{"formula": "KHg2Tl2", "sg": "I4/mmm", "xc": "PBEsol with the coupling to phonons, with spin-orbit coupling", "Sommerfeld coefficient with SOC [mJ/(mol K²)]": 14.12}